Calculated properties

We ran HSE06 on r2SCAN geometries on a Ga atom (bonded to 4 O at 1.81 to 1.97 Å) (the lower in coupling of 2 such) in amorphous InGaZnO4 (cooled at 3 K/ps) (defect-free, quenched sample 2) (remark: such values missed their lab check; a learned potential made the glass) and found that its nuclear quadrupole coupling constant C_Q of ⁷¹Ga is -27.9 MHz.
When a Ga atom (bonded to 4 O; 3.35 Å from the defect) at an O vacancy holding two H (charge 0; as two H on metals; the missing O was bonded to 2 In and 2 Zn; nearest metals Zn at 1.8 Å, In at 2.2 Å, In at 2.4 Å, Zn at 3.0 Å and Ga at 3.4 Å) in a-In–Ga–Zn–O with cation ratio In:Ga:Zn = 1:1:2 is calculated with r2SCAN (remark: such values missed their lab check; a learned potential made the glass), the nuclear quadrupole coupling constant C_Q of ⁷¹Ga is 16.2 MHz and the EFG tensor asymmetry is 0.61.
When a Ga atom (bonded to 5 O; 3.67 Å from the defect) at an O vacancy holding two H (charge 0; as two H on metals; the missing O was bonded to 1 In, 1 Ga and 2 Zn; nearest metals Ga at 1.8 Å, Zn at 1.8 Å, Zn at 2.5 Å, In at 2.9 Å and Zn at 3.5 Å) in a-In–Ga–Zn–O with cation ratio In:Ga:Zn = 1:3:6 is calculated with LAK on r2SCAN geometries (remark: such values missed their lab check; a learned potential made the glass; includes a lasting rearrangement of the glass), the nuclear quadrupole coupling constant C_Q of ⁷¹Ga is -20.5 MHz.
When a Ga atom (neighbours O at 1.84, 1.85, 1.89, 1.95 and 2.28 Å; nearest metal Ga at 2.90 Å; 2.37 Å from the defect) at interstitial H (charge +1; as a hydroxyl; nearest metals Ga at 2.4 Å, Zn at 2.5 Å, Zn at 2.5 Å, Ga at 2.7 Å and Ga at 2.8 Å) in amorphous Ga-Zn oxide (Ga:Zn = 2:1) is calculated with HSE06 on r2SCAN geometries (remark: such values missed their lab check; a learned potential made the glass; the sign means little, as η is near 1), the nuclear quadrupole coupling constant C_Q of ⁷¹Ga is -17.4 MHz and the EFG tensor asymmetry is 0.93.